DFT results

## InGaZnO$_{4}$ (amorphous), Ga atom (bonded to 5 O; to 6 O without the defect; 2.54 Å from the defect) at an O vacancy (charge 0; the missing O was bonded to 1 In, 2 Ga and 1 Zn; nearest metals In at 1.6 Å, Zn at 2.0 Å, Ga at 2.3 Å, Ga at 2.5 Å and Ga at 2.8 Å)
r2SCAN meta-GGA results
remark: not checked against measurements; a learned potential made the glass; with the core hole its sign may differ
initial-state Ga 1s core-level shift (CLS) from the mean Ga binding energy in the defect-free film: 0.26 eV
defect-induced initial-state shift in the Ga 1s binding energy of the same atom: 0.08 eV

## amorphous oxide of In and Ga in the atomic ratio 1:1, Ga atom (bonded to 4 O; to 5 O without the defect; 2.72 Å from the defect) at an O vacancy (charge 0; the missing O was bonded to 1 In and 3 Ga; nearest metals In at 1.5 Å, Ga at 1.6 Å, Ga at 2.7 Å, Ga at 2.7 Å and Ga at 3.1 Å)
r2SCAN meta-GGA results
remark: not checked against measurements; a learned potential made the glass; includes a lasting rearrangement of the glass; with the core hole its sign may differ
initial-state Ga 1s core-level shift (CLS) from the mean Ga binding energy in the defect-free film: 0.19 eV
defect-induced initial-state shift in the Ga 1s binding energy of the same atom: 0.07 eV